DFT results

crystal	symmetry	system	functional	result
cubic LiCuCr₄Te₈	F4̄3m, no. 216	-	PBEsol	phonon-limited electrical resistivity at room temperature in the lowest-resistivity direction 75.06 μΩ cm; average current spin polarisation with electron–phonon scattering alone -77 %; abs(mean current spin polarization), e–ph scattering only 77 %; highest spin polarisation of the phonon-limited conductivity along any direction 77 %
cubic BiIn₄Te₃	Pm3̄m, no. 221	spin-orbit: if heavy	the Boltzmann equation for a metal (r²SCAN, scaled by Ziman's formula, with PBEsol's spin-orbit correction)	ρ_ph(77 K) from Ziman's resistivity formula 5.30 μΩ cm
hexagonal BaPtAl	P6₃/mmc, no. 194	-	vdW-DF3-opt2	D_calc 7.43 g/cm^3; DOS at E_F 0.812 per eV per atom
monoclinic Co₂Ga₂GeO₈	C2/m, no. 12	-	r²SCAN+U	net magnetization 0.00 μB/atom
CaPt3O6	Cmmm	temperature: 300, grain: 1000	r2SCAN	κ_L along the highest-κ direction at room temperature (r2SCAN, BTE) 50.34 W/mK; average lattice thermal conductivity κ_L at room temperature without isotope scattering (Boltzmann transport equation, r2SCAN) 43.24 W/mK; relative weight of four-phonon processes in the scattering of heat-conducting phonons at room temperature (r2SCAN Boltzmann transport) 5.0 %; phonon mean free path at 50% cumulative lattice thermal conductivity at room temperature (BTE, r2SCAN) 165.4 nm; lattice thermal conductivity along the a axis at room temperature from the Boltzmann transport equation with r2SCAN 42.24 W/mK; lattice thermal conductivity along the b axis at room temperature (BTE, r2SCAN) 35.36 W/mK
monoclinic Ca₃Fe₂O₇	P2₁, no. 4	-	r2SCAN	formation enthalpy -2.44 eV per atom
orthorhombic HgSe	Pnma, no. 62	-	r2SCAN	net magnetization 0.00 μB/atom
MoBO4	I41/amd	-	r²SCAN+U	D_calc 5.33 g/cm^3; formation energy ΔE_cp relative to the most competing phases 40 meV atom⁻¹
orthorhombic YRh₃Ga₂	Imma, no. 74	-	r2SCAN	calculated band gap 0.00 eV
trigonal YScO₂Se	P3m1, no. 156	-	r2SCAN	D_calc 5.13 g/cm^3; formation energy ΔE_cp relative to the most competing phases 50 meV atom⁻¹; crystal binding energy relative to isolated atoms 6.55 eV per atom
tetragonal Cu₄MgNiGa₂S₈	I4̄m2, no. 119	-	r2SCAN	net magnetization 0.00 μB/atom
Hf2Ti3RhSb3	P63/mcm	-	PBEsol	shear modulus of elasticity 44 GPa; Young's modulus E 119 GPa
orthorhombic MoTeSe	Pnnm, no. 58	-	r²SCAN+rVV10	D_calc 7.21 g/cm^3; crystal binding energy relative to isolated atoms 4.26 eV per atom
monoclinic Sr₃WO₆	P2₁/c, no. 14	-	r2SCAN	κ_L along the highest-κ direction at room temperature (r2SCAN, BTE) 1.89 W/mK
tetragonal ZnNiO₂	P4/mmm, no. 123	temperature: 300	r²SCAN+U	four-phonon contribution to the total scattering rate of heat-carrying phonons at room temperature (BTE, r2SCAN+U) 12.5 %; MFP above which phonons contribute half of κ_L at room temperature from the Boltzmann transport equation with r²SCAN+U 215.0 nm; relative increase in r²SCAN+U κ_ph at room temperature with isotope scattering switched off 1.9 %
Cs3InSb2	C2/m	temperature: 300	r2SCAN	lattice thermal conductivity κ_L in the c direction at room temperature from the phonon BTE with the r2SCAN functional 0.17 W/mK
Be2GeO4	I-42m	-	r2SCAN	net magnetization 0.00 μB/atom
hexagonal AlTe	P6₃/mmc, no. 194	temperature: 300, grain: 50	Boltzmann equation in PET-MAD, on a structure that the potential relaxed and DFT didn't	MLIP-BTE ⟨κ_lat⟩ at room temperature 20.10 W/mK; lattice thermal conductivity along the most conductive direction at room temperature from the Boltzmann transport equation with a machine-learned potential 29.38 W/mK; lowest directional lattice thermal conductivity at room temperature from the Boltzmann transport equation with a machine-learning interatomic potential 1.54 W/mK; ratio of κ_L along the most conductive direction to that along the least conductive at room temperature (Boltzmann transport, ML interatomic potential) 19.07; average lattice thermal conductivity without isotope scattering at room temperature from the Boltzmann transport equation with a machine-learned interatomic potential 22.50 W/mK; mean frequency-normalised phonon linewidth at room temperature from MLIP-based Boltzmann transport 0.61 %
Ba3Th3Au6Sb8	R3	-	r²SCAN+rVV10	shear modulus of elasticity 36 GPa; Young's modulus E 93 GPa
tetragonal Ag₃SbTe₄	I4̄2m, no. 121	(101) face	r2SCAN	surface energy 0.23 J/m^2
monoclinic RuIrSb₅Te	C2/m, no. 12	-	r2SCAN	calculated band gap 0.00 eV
cubic Cr₃Ga	Fm3̄m, no. 225	-	r2SCAN	D_calc 6.91 g/cm^3; crystal binding energy relative to isolated atoms 3.38 eV per atom; DOS at E_F 0.16 per eV per atom
K10Zn4Ge4SeS16	R3m	-	HSE06	calculated band gap 3.15 eV
rhombohedral ordered CaTe₀.₅Se₀.₅	R3̄m, no. 166	-	G0W0 with spin-orbit coupling	calculated band gap 3.01 eV